Relaxed structures from a DFT study of the reaction O-H* + SiH2Cl2 → O-SiH2Cl* + HCl (first ligand exchange) on hydroxylated monoclinic ZrO2(-111), with 4.5 bridging OH per nm²

They can include metastable forms and reference structures, such as a clean host or a free molecule. Learned potentials proposed many of the starting structures, and made any amorphous part.

A slab (Cl2H14O78SiZr36), relaxed in r2SCAN+rVV10 with the first 45 atoms held:
131
Lattice="11.9703 0 0 -4.9808 11.1149 0 0 0 27.5" pbc="T T F"
H 0.136 2.003 6.001
H 6.455 5.707 6.001
H 0.808 9.414 6
H 7.439 2.71 6.131
H 1.79 6.416 6.131
H -3.862 10.115 6.135
O -0.314 2.757 6.399
O 6.005 6.461 6.4
O 0.357 10.167 6.4
O 7.946 3.331 6.665
O 2.297 7.037 6.664
O -3.355 10.739 6.665
O 10.665 0.424 7.316
O 5.014 4.129 7.315
O -0.636 7.834 7.316
O 4.15 0.677 7.63
O 8.146 0.699 7.563
Zr 9.684 2.355 7.648
O -1.501 4.382 7.631
O 2.496 4.404 7.561
Zr 4.033 6.059 7.648
O -3.154 8.109 7.562
O 4.819 8.087 7.63
Zr -1.617 9.764 7.648
Zr 3.741 2.632 8.046
Zr -1.91 6.337 8.046
Zr 4.411 10.042 8.046
Zr 6.226 0.108 8.101
Zr 0.575 3.813 8.1
Zr 6.894 7.518 8.101
O 1.75 2.014 8.175
O 8.07 5.719 8.178
O 2.42 9.424 8.178
Zr 0.501 0.4 8.405
Zr 6.821 4.106 8.405
Zr 1.17 7.811 8.405
O 5.89 2.14 8.743
O 0.24 5.845 8.743
O 6.559 9.55 8.743
O -0.659 2.231 9.026
O 5.661 5.936 9.027
O 0.01 9.641 9.027
O 8.57 3.07 9.241
O 2.919 6.775 9.241
O -2.731 10.48 9.24
O 3.797 3.013 9.988
O -1.845 6.723 9.994
O 4.469 10.434 9.976
O 6.676 0.2 10.309
O 1.034 3.895 10.324
O 7.36 7.603 10.315
O 0.248 0.317 10.547
O 6.564 4.026 10.545
O 0.905 7.723 10.545
Zr 5.561 2.038 10.844
Zr 6.222 9.438 10.83
Zr -0.096 5.739 10.87
O 4.243 0.467 11.018
O -1.406 4.169 11.009
O 4.914 7.872 10.996
Zr -0.279 2.338 11.178
Zr 6.04 6.05 11.169
Zr 0.392 9.745 11.158
Zr 8.621 3.562 11.26
Zr 2.968 7.261 11.255
Zr -2.673 10.974 11.272
O 9.744 1.729 11.421
O 4.095 5.429 11.416
O -1.554 9.144 11.452
Zr 8.418 0.166 11.567
Zr 2.773 3.864 11.584
Zr -2.851 7.552 11.59
O 1.788 1.867 11.9
O 8.1 5.588 11.893
O 2.448 9.29 11.855
O 7.301 2.002 12.101
O 1.658 5.694 12.103
O -4.005 9.398 12.088
O 4.54 2.889 12.443
O 5.18 10.28 12.412
O -1.106 6.583 12.484
O -0.217 2.856 13.195
O 6.103 6.555 13.191
O 0.458 10.267 13.179
O 8.99 3.661 13.388
O 3.344 7.363 13.38
O -2.309 11.061 13.472
O 8.096 0.057 13.668
O 2.444 3.752 13.694
O -3.159 7.496 13.701
Zr 1.526 1.777 14.045
Zr 7.837 5.497 14.032
Zr 2.22 9.178 14.008
O 0.211 0.196 14.124
O 0.911 7.598 14.166
Zr -3.666 9.493 14.228
Zr 7.794 2.106 14.32
O 6.59 3.901 14.271
Zr 2.095 5.797 14.311
Zr 5.219 10.689 14.346
Zr 4.586 3.291 14.378
Zr -1.043 6.968 14.485
O 5.843 1.522 14.784
O 9.831 1.532 14.773
Zr -1.344 3.556 14.783
O 0.173 5.207 14.819
O 4.186 5.24 14.773
Zr 4.959 7.252 14.785
O 6.45 8.917 14.78
Zr -0.527 11.072 14.762
O 3.332 1.767 15.139
O -2.327 5.459 15.094
O -1.612 9.05 15.051
O 3.995 9.162 15.095
O 6.725 6.317 15.746
O 1.171 10.017 15.664
O 0.373 2.546 15.751
O 8.67 3.153 16.02
O 2.958 6.839 15.999
O -3.237 10.385 16.207
H 7.264 6.891 16.308
H 0.866 3.016 16.431
H 0.933 9.422 16.391
H 8.23 3.891 16.457
H 2.475 7.505 16.502
H -2.944 8.057 16.757
Si -1.998 9.24 16.801
H -0.929 10.396 16.797
H -3.809 10.775 16.874
Cl -0.306 7.624 17.14
Cl -2.342 9.637 18.877

A slab (ClH13O78SiZr36), relaxed in r2SCAN+rVV10 with the first 45 atoms held:
129
Lattice="11.9703 0 0 -4.9808 11.1149 0 0 0 27.5" pbc="T T F"
H 0.136 2.003 6.001
H 6.455 5.707 6.001
H 0.808 9.414 6
H 7.439 2.711 6.131
H 1.79 6.416 6.131
H -3.862 10.115 6.135
O -0.314 2.757 6.399
O 6.005 6.461 6.4
O 0.357 10.167 6.4
O 7.946 3.331 6.665
O 2.297 7.037 6.664
O -3.355 10.739 6.665
O 10.665 0.424 7.316
O 5.014 4.129 7.315
O -0.636 7.834 7.316
O 4.149 0.677 7.63
O 8.146 0.699 7.563
Zr 9.684 2.355 7.648
O -1.501 4.382 7.631
O 2.496 4.404 7.561
Zr 4.033 6.059 7.648
O -3.155 8.109 7.562
O 4.819 8.087 7.63
Zr -1.617 9.764 7.647
Zr 3.741 2.632 8.046
Zr -1.91 6.337 8.046
Zr 4.411 10.042 8.046
Zr 6.226 0.108 8.101
Zr 0.575 3.813 8.1
Zr 6.894 7.518 8.101
O 1.751 2.014 8.175
O 8.07 5.719 8.178
O 2.42 9.424 8.178
Zr 0.501 0.4 8.405
Zr 6.821 4.106 8.405
Zr 1.17 7.811 8.405
O 5.89 2.14 8.743
O 0.24 5.845 8.743
O 6.559 9.55 8.743
O -0.659 2.231 9.026
O 5.661 5.936 9.027
O 0.01 9.641 9.027
O 8.57 3.07 9.241
O 2.919 6.775 9.241
O -2.731 10.48 9.241
O 3.79 2.997 9.992
O -1.851 6.728 9.994
O 4.464 10.424 9.978
O 6.672 0.194 10.305
O 1.035 3.886 10.333
O 7.358 7.594 10.313
O 0.249 0.318 10.543
O 6.567 4.027 10.547
O 0.911 7.725 10.542
Zr 5.556 2.031 10.841
Zr 6.234 9.434 10.838
Zr -0.102 5.743 10.869
O -1.401 4.169 11.02
O 4.919 7.875 11.021
O 4.245 0.461 11.069
Zr -0.279 2.33 11.172
Zr 6.044 6.049 11.169
Zr 0.401 9.739 11.15
Zr 8.62 3.563 11.255
Zr 2.971 7.257 11.252
Zr -2.685 10.942 11.286
O 9.736 1.735 11.397
O 4.087 5.426 11.407
O -1.546 9.14 11.441
Zr 8.424 0.167 11.564
Zr 2.771 3.862 11.588
Zr -2.853 7.568 11.607
O 1.789 1.836 11.928
O 8.11 5.599 11.902
O 2.459 9.284 11.863
O 7.293 1.994 12.096
O 1.656 5.705 12.107
O -4.005 9.392 12.077
O 4.55 2.9 12.443
O 5.211 10.343 12.411
O -1.099 6.595 12.47
O -0.232 2.793 13.199
O 6.08 6.498 13.19
O 0.467 10.211 13.18
O 8.972 3.631 13.37
O 3.343 7.37 13.389
O -2.352 10.998 13.546
O 8.086 0.051 13.668
O 2.437 3.759 13.685
O -3.119 7.516 13.744
Zr 7.822 5.491 14.025
Zr 2.205 9.174 14.016
Zr 1.504 1.766 14.062
O 0.923 7.588 14.239
Zr 7.802 2.106 14.302
O 6.593 3.901 14.301
Zr 2.098 5.792 14.315
O 0.239 0.164 14.392
Zr 4.586 3.308 14.373
Zr -3.688 9.448 14.396
Zr 5.21 10.672 14.357
Zr -1.031 6.932 14.484
O 6.357 8.855 14.593
Zr -0.519 11.112 14.71
O 5.85 1.537 14.813
O 9.82 1.525 14.768
Zr -1.356 3.534 14.782
O 0.174 5.189 14.797
O 4.176 5.236 14.794
Zr 4.941 7.255 14.784
O -2.337 5.403 15.027
O 3.324 1.791 15.099
O -1.363 9.037 15.124
O 3.952 9.194 15.151
O 6.736 6.361 15.745
O 1.142 10.032 15.72
O 0.376 2.598 15.756
O 8.67 3.133 16.027
O 2.959 6.84 16.014
H 7.256 6.983 16.272
H 0.866 3.106 16.409
H 8.23 3.885 16.439
H 2.478 7.554 16.448
O -3.458 9.282 16.421
H 1.662 10.504 16.376
H -1.382 10.833 16.537
Si -1.863 9.31 16.744
Cl -1.081 7.155 17.162
H -1.6 9.507 18.187

A slab (ClH13O78SiZr36), relaxed in r2SCAN+rVV10 with the first 45 atoms held:
129
Lattice="11.9703 0 0 -4.9808 11.1149 0 0 0 27.5" pbc="T T F"
H 0.136 2.003 6.001
H 6.455 5.707 6.001
H 0.808 9.414 6
H 7.439 2.711 6.131
H 1.79 6.416 6.131
H -3.862 10.115 6.135
O -0.314 2.757 6.399
O 6.005 6.461 6.4
O 0.357 10.167 6.4
O 7.946 3.331 6.665
O 2.297 7.037 6.664
O -3.355 10.739 6.665
O 10.665 0.424 7.316
O 5.014 4.129 7.315
O -0.636 7.834 7.316
O 4.149 0.677 7.63
O 8.146 0.699 7.563
Zr 9.684 2.355 7.648
O -1.501 4.382 7.631
O 2.496 4.404 7.561
Zr 4.033 6.059 7.648
O -3.155 8.109 7.562
O 4.819 8.087 7.63
Zr -1.617 9.764 7.647
Zr 3.741 2.632 8.046
Zr -1.91 6.337 8.046
Zr 4.411 10.042 8.046
Zr 6.226 0.108 8.101
Zr 0.575 3.813 8.1
Zr 6.894 7.518 8.101
O 1.751 2.014 8.175
O 8.07 5.719 8.178
O 2.42 9.424 8.178
Zr 0.501 0.4 8.405
Zr 6.821 4.106 8.405
Zr 1.17 7.811 8.405
O 5.89 2.14 8.743
O 0.24 5.845 8.743
O 6.559 9.55 8.743
O -0.659 2.231 9.026
O 5.661 5.936 9.027
O 0.01 9.641 9.027
O 8.57 3.07 9.241
O 2.919 6.775 9.241
O -2.731 10.48 9.241
O 3.791 3.002 9.997
O -1.846 6.727 9.992
O 4.462 10.422 9.981
O 6.679 0.199 10.305
O 1.037 3.895 10.332
O 7.355 7.596 10.31
O 0.248 0.321 10.543
O 6.561 4.019 10.547
O 0.912 7.72 10.542
Zr 5.555 2.03 10.847
Zr 6.231 9.437 10.841
Zr -0.096 5.741 10.867
O 4.24 0.463 11.028
O -1.402 4.175 11.023
O 4.92 7.874 11.032
Zr 0.4 9.739 11.13
Zr -0.281 2.339 11.174
Zr 6.042 6.041 11.17
Zr 8.618 3.562 11.259
Zr 2.974 7.25 11.256
Zr -2.687 10.958 11.278
O 9.735 1.74 11.4
O 4.084 5.42 11.407
O -1.543 9.144 11.446
Zr 8.427 0.17 11.574
Zr 2.772 3.853 11.604
Zr -2.864 7.568 11.588
O 1.774 1.858 11.917
O 8.108 5.589 11.886
O 2.463 9.279 11.861
O 7.298 1.997 12.109
O 1.653 5.695 12.122
O -4.002 9.395 12.078
O 5.227 10.361 12.414
O 4.542 2.877 12.465
O -1.101 6.606 12.473
O 0.51 10.308 13.133
O -0.236 2.804 13.207
O 6.074 6.459 13.189
O 8.977 3.658 13.387
O 3.348 7.366 13.392
O -2.377 11.05 13.472
O 8.101 0.045 13.676
O 2.436 3.739 13.717
O -3.182 7.472 13.7
Zr 7.83 5.483 14.027
Zr 2.236 9.178 14.009
Zr 1.501 1.767 14.067
O 0.919 7.62 14.217
Zr 7.794 2.099 14.32
O 6.586 3.883 14.317
Zr 2.092 5.792 14.329
Zr 4.589 3.26 14.407
Zr -1.06 7.022 14.443
Zr -3.614 9.435 14.353
Zr 5.244 10.665 14.367
O 0.274 0.149 14.458
O 6.373 8.836 14.559
Zr -0.549 10.991 14.66
O 5.861 1.497 14.848
O 9.83 1.531 14.772
Zr -1.356 3.565 14.792
O 4.175 5.207 14.811
Zr 4.961 7.246 14.776
O -1.471 9.085 14.837
O 0.177 5.24 14.859
O 3.323 1.698 15.138
O -2.327 5.468 15.074
O 3.967 9.193 15.151
O 1.1 9.978 15.714
O 0.374 2.623 15.769
O 6.743 6.362 15.751
O 8.687 3.158 16.032
O 2.96 6.85 16.014
H 7.262 7.041 16.206
H 1.613 10.555 16.288
H 0.875 3.196 16.357
H 8.244 3.91 16.44
H 2.499 7.589 16.429
O -3.574 9.152 16.428
H -1.374 10.401 17.086
Cl -1.098 7.501 17.362
Si -2.292 9.248 17.371
H -2.666 9.338 18.798

A slab (ClH13O78SiZr36), relaxed in r2SCAN+rVV10 with the first 45 atoms held:
129
Lattice="11.9703 0 0 -4.9808 11.1149 0 0 0 27.5" pbc="T T F"
H 0.136 2.003 6.001
H 6.455 5.707 6.001
H 0.808 9.414 6
H 7.439 2.711 6.131
H 1.79 6.416 6.131
H -3.862 10.115 6.135
O -0.314 2.757 6.399
O 6.005 6.461 6.4
O 0.357 10.167 6.4
O 7.946 3.331 6.665
O 2.297 7.037 6.664
O -3.355 10.739 6.665
O 10.665 0.424 7.316
O 5.014 4.129 7.315
O -0.636 7.834 7.316
O 4.149 0.677 7.63
O 8.146 0.699 7.563
Zr 9.684 2.355 7.648
O -1.501 4.382 7.631
O 2.496 4.404 7.561
Zr 4.033 6.059 7.648
O -3.155 8.109 7.562
O 4.819 8.087 7.63
Zr -1.617 9.764 7.647
Zr 3.741 2.632 8.046
Zr -1.91 6.337 8.046
Zr 4.411 10.042 8.046
Zr 6.226 0.108 8.101
Zr 0.575 3.813 8.1
Zr 6.894 7.518 8.101
O 1.751 2.014 8.175
O 8.07 5.719 8.178
O 2.42 9.424 8.178
Zr 0.501 0.4 8.405
Zr 6.821 4.106 8.405
Zr 1.17 7.811 8.405
O 5.89 2.14 8.743
O 0.24 5.845 8.743
O 6.559 9.55 8.743
O -0.659 2.231 9.026
O 5.661 5.936 9.027
O 0.01 9.641 9.027
O 8.57 3.07 9.241
O 2.919 6.775 9.241
O -2.731 10.48 9.241
O 3.795 3.003 9.995
O -1.846 6.733 9.988
O 4.465 10.432 9.983
O 6.684 0.2 10.311
O 1.04 3.894 10.326
O 7.349 7.599 10.308
O 0.246 0.322 10.545
O 6.563 4.02 10.548
O 0.911 7.72 10.541
Zr 5.559 2.028 10.847
Zr -0.093 5.737 10.856
Zr 6.224 9.445 10.852
O 4.242 0.462 11.022
O -1.403 4.177 11.004
O 4.915 7.87 11.022
Zr 0.401 9.742 11.127
Zr -0.279 2.339 11.177
Zr 6.04 6.044 11.169
Zr 8.62 3.569 11.256
Zr 2.973 7.249 11.256
Zr -2.687 10.957 11.277
O 9.742 1.742 11.415
O 4.087 5.418 11.411
O -1.541 9.142 11.444
Zr 8.439 0.165 11.587
Zr 2.774 3.852 11.6
Zr -2.878 7.578 11.577
O 1.783 1.856 11.912
O 8.104 5.601 11.878
O 2.459 9.277 11.862
O 7.309 2.001 12.11
O 1.65 5.691 12.119
O -4.002 9.397 12.073
O 5.202 10.317 12.436
O 4.542 2.87 12.461
O -1.11 6.604 12.458
O 0.498 10.296 13.138
O -0.214 2.863 13.191
O 6.087 6.492 13.193
O 8.989 3.705 13.383
O 3.345 7.349 13.388
O -2.339 11.034 13.472
O 8.092 0.046 13.694
O 2.446 3.74 13.711
O -3.18 7.494 13.698
Zr 7.837 5.495 14.025
Zr 2.239 9.175 14.003
Zr 1.511 1.771 14.055
O 0.924 7.621 14.223
O 0.255 0.17 14.261
Zr 7.792 2.11 14.304
O 6.587 3.886 14.278
Zr 2.1 5.788 14.327
Zr 4.592 3.253 14.402
Zr -1.06 7.032 14.397
Zr -3.589 9.466 14.37
Zr 5.244 10.684 14.409
O 9.832 1.569 14.695
O 6.409 8.846 14.677
Zr -0.549 10.968 14.67
Zr -1.347 3.589 14.774
O 4.177 5.203 14.807
Zr 4.962 7.247 14.779
O 5.865 1.496 14.852
O 0.171 5.255 14.859
O -1.469 9.05 14.926
O 3.327 1.691 15.138
O -2.327 5.511 15.114
O 3.963 9.162 15.12
O 0.368 2.6 15.741
O 1.106 9.977 15.73
O 6.715 6.282 15.755
O 8.693 3.158 16.019
O 2.971 6.843 16.018
H 7.21 6.868 16.338
H 1.638 10.585 16.255
H 0.858 3.064 16.426
H 8.244 3.9 16.44
H 2.528 7.6 16.418
O -3.575 9.767 16.418
Cl 5.713 11.022 17.265
Si 7.33 9.712 17.593
H 6.685 8.381 17.745
H -4.097 10.16 18.893

A slab (ClH13O78SiZr36), relaxed in r2SCAN+rVV10 with the first 45 atoms held:
129
Lattice="11.9703 0 0 -4.9808 11.1149 0 0 0 27.5" pbc="T T F"
H 0.136 2.003 6.001
H 6.455 5.707 6.001
H 0.808 9.414 6
H 7.439 2.71 6.131
H 1.79 6.416 6.131
H -3.862 10.115 6.135
O -0.314 2.757 6.399
O 6.005 6.461 6.4
O 0.357 10.167 6.4
O 7.946 3.331 6.665
O 2.297 7.037 6.664
O -3.355 10.739 6.665
O 10.665 0.424 7.316
O 5.014 4.129 7.315
O -0.636 7.834 7.316
O 4.15 0.677 7.63
O 8.146 0.699 7.563
Zr 9.684 2.355 7.648
O -1.501 4.382 7.631
O 2.496 4.404 7.561
Zr 4.033 6.059 7.648
O -3.154 8.109 7.562
O 4.819 8.087 7.63
Zr -1.617 9.764 7.648
Zr 3.741 2.632 8.046
Zr -1.91 6.337 8.046
Zr 4.411 10.042 8.046
Zr 6.226 0.108 8.101
Zr 0.575 3.813 8.1
Zr 6.894 7.518 8.101
O 1.75 2.014 8.175
O 8.07 5.719 8.178
O 2.42 9.424 8.178
Zr 0.501 0.4 8.405
Zr 6.821 4.106 8.405
Zr 1.17 7.811 8.405
O 5.89 2.14 8.743
O 0.24 5.845 8.743
O 6.559 9.55 8.743
O -0.659 2.231 9.026
O 5.661 5.936 9.027
O 0.01 9.641 9.027
O 8.57 3.07 9.241
O 2.919 6.775 9.241
O -2.731 10.48 9.24
O 3.789 2.992 9.998
O -1.846 6.722 9.987
O 4.459 10.419 9.982
O 6.676 0.2 10.312
O 1.039 3.89 10.33
O 7.349 7.594 10.306
O 0.249 0.321 10.541
O 6.561 4.016 10.545
O 0.911 7.72 10.543
Zr 5.556 2.031 10.848
Zr 6.226 9.439 10.84
Zr -0.089 5.735 10.856
O -1.399 4.175 11.025
O 4.92 7.875 11.046
O 4.242 0.461 11.051
Zr 0.398 9.741 11.144
Zr -0.28 2.336 11.174
Zr 6.039 6.035 11.169
Zr 8.619 3.564 11.259
Zr 2.97 7.249 11.257
Zr -2.687 10.953 11.284
O 9.734 1.745 11.397
O 4.079 5.419 11.396
O -1.548 9.14 11.44
Zr 8.427 0.174 11.577
Zr 2.774 3.851 11.607
Zr -2.877 7.569 11.57
O 1.778 1.846 11.926
O 8.106 5.585 11.882
O 2.46 9.281 11.865
O 7.301 2.001 12.118
O 1.651 5.692 12.121
O -4.008 9.397 12.078
O -1.102 6.611 12.448
O 5.241 10.39 12.407
O 4.556 2.896 12.459
O -0.232 2.793 13.203
O 6.066 6.426 13.187
O 0.481 10.261 13.166
O 8.985 3.668 13.399
O 3.334 7.356 13.392
O -2.397 11.02 13.495
O 8.1 0.039 13.674
O 2.428 3.731 13.711
O -3.185 7.462 13.668
Zr 7.822 5.486 14.035
Zr 2.228 9.171 14.014
Zr 1.501 1.762 14.074
Zr 7.799 2.091 14.333
Zr 2.088 5.777 14.338
O 0.918 7.602 14.25
Zr 4.595 3.253 14.404
O 6.598 3.875 14.351
Zr -1.07 7.011 14.391
Zr -3.621 9.407 14.364
Zr 5.243 10.651 14.364
O 6.355 8.82 14.485
O 0.288 0.129 14.581
Zr -0.564 10.973 14.714
O 9.831 1.517 14.786
Zr -1.352 3.58 14.786
O 0.148 5.216 14.79
O 4.171 5.199 14.8
Zr 4.954 7.235 14.772
O 5.867 1.479 14.851
O -1.494 9.042 14.897
O 3.336 1.703 15.092
O -2.336 5.506 15.112
O 3.969 9.19 15.155
O 6.74 6.389 15.743
O 1.118 9.953 15.718
O 0.358 2.629 15.774
O 8.718 3.159 16.042
O 2.975 6.844 16.014
H 7.256 7.107 16.15
H 1.606 10.504 16.338
H 0.131 1.895 16.355
H 8.276 3.914 16.447
H 2.526 7.591 16.425
O -3.697 8.898 16.408
H -1.459 7.875 17.307
Si -2.513 8.909 17.476
Cl -1.513 10.785 17.473
H -3.027 8.854 18.862

A slab (ClH13O78SiZr36), relaxed in r2SCAN+rVV10 with the first 45 atoms held:
129
Lattice="11.9703 0 0 -4.9808 11.1149 0 0 0 27.5" pbc="T T F"
H 0.136 2.003 6.001
H 6.455 5.707 6.001
H 0.808 9.414 6
H 7.439 2.711 6.131
H 1.79 6.416 6.131
H -3.862 10.115 6.135
O -0.314 2.757 6.399
O 6.005 6.461 6.4
O 0.357 10.167 6.4
O 7.946 3.331 6.665
O 2.297 7.037 6.664
O -3.355 10.739 6.665
O 10.665 0.424 7.316
O 5.014 4.129 7.315
O -0.636 7.834 7.316
O 4.149 0.677 7.63
O 8.146 0.699 7.563
Zr 9.684 2.355 7.648
O -1.501 4.382 7.631
O 2.496 4.404 7.561
Zr 4.033 6.059 7.648
O -3.155 8.109 7.562
O 4.819 8.087 7.63
Zr -1.617 9.764 7.647
Zr 3.741 2.632 8.046
Zr -1.91 6.337 8.046
Zr 4.411 10.042 8.046
Zr 6.226 0.108 8.101
Zr 0.575 3.813 8.1
Zr 6.894 7.518 8.101
O 1.751 2.014 8.175
O 8.07 5.719 8.178
O 2.42 9.424 8.178
Zr 0.501 0.4 8.405
Zr 6.821 4.106 8.405
Zr 1.17 7.811 8.405
O 5.89 2.14 8.743
O 0.24 5.845 8.743
O 6.559 9.55 8.743
O -0.659 2.231 9.026
O 5.661 5.936 9.027
O 0.01 9.641 9.027
O 8.57 3.07 9.241
O 2.919 6.775 9.241
O -2.731 10.48 9.241
O 3.79 2.995 9.993
O -1.852 6.728 9.993
O 4.462 10.422 9.979
O 6.672 0.194 10.307
O 1.036 3.886 10.331
O 7.356 7.593 10.312
O 0.249 0.318 10.542
O 6.567 4.026 10.547
O 0.911 7.724 10.542
Zr 5.556 2.031 10.843
Zr 6.234 9.434 10.837
Zr -0.101 5.742 10.868
O -1.403 4.17 11.02
O 4.919 7.876 11.028
O 4.245 0.461 11.073
Zr -0.279 2.332 11.169
Zr 6.043 6.048 11.17
Zr 0.401 9.738 11.15
Zr 8.62 3.562 11.255
Zr 2.971 7.254 11.254
Zr -2.686 10.942 11.286
O 9.735 1.736 11.397
O 4.086 5.424 11.403
O -1.548 9.141 11.439
Zr 8.424 0.167 11.566
Zr 2.772 3.861 11.591
Zr -2.856 7.568 11.604
O 1.788 1.836 11.928
O 8.109 5.596 11.903
O 2.46 9.282 11.865
O 7.294 1.993 12.1
O 1.656 5.701 12.109
O -4.009 9.394 12.077
O 4.554 2.903 12.446
O 5.221 10.354 12.41
O -1.101 6.601 12.464
O -0.227 2.796 13.193
O 6.077 6.489 13.191
O 0.464 10.202 13.181
O 8.975 3.629 13.375
O 3.336 7.363 13.392
O -2.367 10.998 13.542
O 8.089 0.048 13.668
O 2.436 3.751 13.688
O -3.123 7.513 13.738
Zr 7.818 5.491 14.027
Zr 2.203 9.167 14.018
Zr 1.505 1.773 14.064
Zr 7.805 2.101 14.31
O 6.596 3.895 14.313
Zr 2.091 5.781 14.328
O 0.921 7.581 14.252
Zr 4.588 3.302 14.379
Zr -3.684 9.445 14.4
Zr 5.21 10.663 14.356
O 0.245 0.164 14.465
Zr -1.04 6.93 14.474
O 6.356 8.849 14.582
O 0.154 5.174 14.746
Zr -0.521 11.104 14.711
O 5.856 1.527 14.815
O 9.823 1.515 14.786
Zr -1.356 3.544 14.774
O 4.176 5.231 14.79
Zr 4.937 7.249 14.785
O -2.348 5.416 15.04
O 3.333 1.774 15.089
O -1.382 9.038 15.116
O 3.951 9.19 15.152
O 6.731 6.363 15.747
O 1.138 10.024 15.72
O 0.371 2.622 15.761
O 8.683 3.133 16.033
O 2.964 6.837 16.015
H 7.252 6.986 16.273
H 0.193 1.931 16.408
H 8.245 3.888 16.443
O -3.462 9.272 16.427
H 1.652 10.494 16.382
H 2.482 7.548 16.453
H -1.366 10.817 16.55
Si -1.865 9.299 16.751
Cl -1.037 7.178 17.157
H -1.638 9.502 18.201
